First-principles data

According to PBEsol on HSE06 geometries, a calcium–fluorine defect pair (Ca_{Hf}–F_{O}) in m-HfO₂ (defect charge 0, S = 1/2, O position (3 × Hf, d_avg = 2.08 Å), ~C1 point symmetry) (remark: this charge is never the stable one) has a summed spin population Σρ(Ca) of 0.01 electrons, a summed spin population Σρ(F) of 0.00 electrons, a summed spin population Σρ(Hf) of -0.01 electrons and a summed spin population Σρ(O) of 1.00 electrons.
At the HSE06 hybrid DFT level, a boron–magnesium defect pair (B_{Si}–Mg_{Si}) in β-Si₃N₄ (charge 0, spin 1/2, about C1 symmetry, nucleus: Mg with 4 N at 1.90 to 2.06 Å, part of the defect, 2.06 Å from the atom with the most spin) (remark: the isotropic part lacks core polarization) shows a ²⁵Mg HFC principal component A_ii (smallest in magnitude) of 0.95 MHz, a magnesium-25 hyperfine interaction along the principal axis of second-strongest coupling of 2.69 MHz and a magnesium-25 hyperfine interaction along the principal axis of strongest coupling of 2.80 MHz.
At the HSE06 on r2SCAN geometries level, an In atom (bonded to 5 O; 3.98 Å from the defect) at an O vacancy (charge 0; the missing O was bonded to 1 In, 2 Ga and 1 Zn; nearest metals Ga at 1.6 Å, Ga at 1.6 Å, In at 2.2 Å, Zn at 2.4 Å and In at 3.7 Å) in amorphous mixed oxide of indium, gallium and zinc in the atomic proportions 2:1:1 (remark: such values missed their lab check, which had only other elements; a learned potential made the glass) shows a ¹¹⁵In nuclear quadrupole coupling constant (C_Q) of -227 MHz.
At the r2SCAN+rVV10 level, a slab model of the orthorhombic Pca21 ZrO₂ (001) surface (free-standing, 6 cation layers) (polarization along c, 1×2 cell, OH⁻-capped positive face and H⁺-capped negative face with 2 of each per cell, 1 Ta replacing Zr and 1 N replacing O per 53 Å² cell, dopants in the outermost cation layer of the OH⁻-capped face) (remark: not checked against measurements; includes a lasting rearrangement of the host; sensitive to the arrangement of H) shows a change in vacuum-level offset upon doping (positive-polarization face minus negative-polarization face) of -0.12 eV.
At the RPBE on rescaled r2SCAN geometries level, C trapped at a vacancy of Ti in Ti5Si3 (space group P63/mcm) (the lowest of the inequivalent Ti sites, C next to 5 Ti, including the vacancy's formation, C taken from CH4 with release of H2, removed Ti referred to the pure element) (remark: not checked against measurements; a site further from the vacancy may bind it more) shows a solution energy without ZPE correction of 3.69 eV and a zero-point-corrected dissolution energy (zero-point term from r²SCAN) of 3.13 eV.
According to r2SCAN meta-GGA, Ge diffusion along the Σ7 (21-30)[0001] symmetric tilt grain boundary in hcp Ru (remark: this method missed its lab check) has an energy of substitutional Ge above the most favourable Ge configuration there of 0.00 eV, a ΔE(Ge_Ru–V_Ru) vs. the lowest-energy Ge configuration there of 0.80 eV and an interstitial or interstitialcy Ge defect energy, with the most stable Ge state there as zero of 1.29 eV.
At the PBEsol ΔSCF on r2SCAN geometries level, S on O's site next to interstitial Ga in β-Ga2O3 (space group C2/m) (charge +3, on the Ga site with 4 O at 1.84 to 1.87 Å and the O site with 3 Ga at 1.84 to 1.94 Å, atom: S with 4 Ga at 2.22 to 2.59 Å and 4 O at 2.85 to 2.87 Å, part of the defect) (remark: such values missed their lab check, which had only other elements) shows a S 2p XPS chemical shift vs. S on the O site (q = 0) of 0.99 eV.
According to r2SCAN meta-GGA, an O atom (bonded to 3 In; to 3 In and 1 Zn without the defect; 1.99 Å from the defect) at interstitial H (charge +1; as a hydroxyl; nearest metals Ga at 2.4 Å, In at 2.5 Å, Zn at 2.6 Å, Zn at 2.7 Å and In at 3.2 Å) in amorphous mixed oxide of indium, gallium and zinc in the atomic proportions 2:1:3 (remark: such values missed their lab check; a learned potential made the glass; includes a lasting rearrangement of the glass) has a C_Q(¹⁷O) of 3.25 MHz and a quadrupolar asymmetry of 0.35.
According to LAK ΔSCF on r2SCAN geometries, an In atom (with a share of the trapped electrons; neighbours O at 2.07, 2.20, 2.30 and 2.44 Å; nearest metal In at 2.90 Å; 1.64 Å from the defect) at an O vacancy with one H 2.5 Å away (charge -1; as H on metal; the missing O was bonded to 3 In and 1 Zn; the metals nearest to the vacant site are In at 1.6 Å, In at 1.8 Å, Zn at 2.7 Å, In at 2.7 Å and In at 3.3 Å) in amorphous mixed oxide of indium, gallium and zinc in the atomic proportions 5:1:3 (remark: not checked against measurements; a learned potential made the glass; metals trap two of the electrons, and in HSE06 such forms are almost never as stable as charge +1; without the cell's charged background, about 0.2 eV higher per unit of positive charge) has a ΔE_B(In 3d) with respect to the pristine-film In average of -0.07 eV.
According to LC-ωPBE-D3(BJ)/SMD//B3LYP-D4, water-driven Si-N bond cleavage of SiF₂-NH in cyclic SiF₂NH(SiH₂NH)₃ (SiNx cluster) in aqueous solution (associative pathway in pure water, 3 extra explicit H2O) (remark: this method missed its lab check; the change with temperature is unreliable; ωB97M-V's Si-N barriers are far below those from measured etch rates) has a common logarithm of the transition-state theory (TST) rate per bond per second in pure water at 80 °C of 5.5 and a common logarithm of the transition-state theory (TST) rate per bond per second in pure water at 160 °C of 5.4.
According to r2SCAN meta-GGA, a substitutional osmium impurity at the cadmium site in CdTe (spin magnetic moments of 1 and 2 μB in charge states +1 and 0, respectively) (remark: the spin is unsure; such barriers missed their lab check, and real ones can be far lower) has a Marcus barrier for electron capture in charge state +1 of 0.05 eV and a Marcus barrier for valence-band hole capture by the 0 charge state of 0.34 eV.
According to r2SCAN+rVV10//rev-vdW-DF2, dissociation of adsorbed SiH₃N(CH₃)₂ into SiH₂N(CH₃)₂* and H* on Si-terminated NiSi₂(111) bearing 1.7 PF₃ per nm² (A = 1.15 nm²) (remark: the same calculation in rev-vdW-DF2 missed its lab check on clean surfaces' barriers; the barrier may be too high, as the path starts above the reactants' lowest state; the saddle has no imaginary mode on a rigid slab; any barrier to entering the layer is left out) has a transition-state energy referenced to the vapor-phase reactant of -0.87 eV.